Calculated properties

Task: estimate the PBE0-D3(BJ)//ωB97X-D3(BJ) result for the gas-phase ion-pair dissociation e⁻ + CH2FCH2 → C2H3F⁺ + H⁻ + e⁻ (parent molecule: 2-fluoroethyl radical) (remark: not checked against measurements).
Answer: reaction threshold energy from thermochemistry at 0 K 10.92 eV

Task: estimate the rev-vdW-DF2 result for Al-terminated RuAl(100) with an adlayer of Al(CH3) (1.07 nm² surface supercell) (remark: not checked against measurements).
Answer: average formation energy per adsorbate at a coverage of 0.9 nm⁻², relative to bulk Al and gas-phase CH4 and H2 1.08 eV, average formation energy per adsorbate at a coverage of 4.7 nm⁻², relative to bulk Al and gas-phase CH4 and H2 0.25 eV, average formation energy per adsorbate at a coverage of 6.5 nm⁻², relative to bulk Al and gas-phase CH4 and H2 0.24 eV, average formation energy per adsorbate at a coverage of 8.4 nm⁻², relative to bulk Al and gas-phase CH4 and H2 0.39 eV and average formation energy per adsorbate at a coverage of 9.3 nm⁻², relative to bulk Al and gas-phase CH4 and H2 0.48 eV

Q: What does PBEsol + Kubo-Greenwood give for anti-site disordering in PtAl (P2_13) (direction-averaged, atomic motion neglected, long-range order 0.75, ordered limit 1, random limit 0) (remark: not checked against measurements; the host has few or slow carriers, so it may be off severalfold; spin-orbit coupling, which is left out, would probably raise it)?
A: The residual resistivity ρ0 is 147 μΩ cm.

Task: estimate the rev-vdW-DF2 result for the reaction Si(CH3)(OH)* → CH3* + SiOH* on Mo(110).
Answer: C–Si distance in the transition state, breaking bond 2.16 angstrom, ν_imag of the transition state (magnitude, slab frozen) 142 1/cm, net atomic Bader charges summed over the adsorbate in the transition state -0.39 e and ΔE_ZPE‡ for the forward reaction -0.05 eV

Q: What does HISS give for a Ge dangling bond (backed by two Ge and one O) near the interface of Al2O3 on Ge(001) (0.9 Å into the Ge from interface 1, the upper (001) face of Ge against Al2O3, total charge +1, reaction: Ge-H + H in a bond of the channel → bare Ge + H2) (remark: one path at one site in one model; the bonds that change differ from those named; not checked against measurements)?
A: The E_rel of the initial state (ref. neutral DB alone, H2(g) and one hole at the Ge VB edge) is 0.43 eV and the energy at the top of the reaction barrier, taking an isolated uncharged dangling bond plus free H2 plus a hole at the germanium valence-band top as zero is 1.50 eV.

Task: estimate the LDA result for Al0.75Sc0.25N in the zinc blende structure with zinc occupying 12.5% of the cation sites and compensating vacancies at 4.17% of the nitrogen sites (0 GPa, Al30Sc12Zn6N46 quasirandom supercell, single configuration) (remark: not checked against measurements).
Answer: energy difference from the wurtzite phase, E − E_wurtzite 67.3 meV per formula unit

Q: What does r²SCAN give for the γ-line for a rigid shift of 1/3[2-1-10] on the (01-10) plane of vanadium disilicide (VSi2) (P6_222) (glide plane in the 0.64 Å interlayer gap)?
A: The magnitude of the slip displacement vector is 4.529 angstrom.

Q: What does HSE06+rVV10 on r2SCAN+rVV10 geometries give for one Sb atom on free-standing monolayer 1H-MoS2 with O substituting both S atoms of one column (remark: not checked against measurements; the saddle is unconfirmed; assumes that the spin changes freely)?
A: The cross-layer diffusion barrier starting at the landing site is 5.19 eV.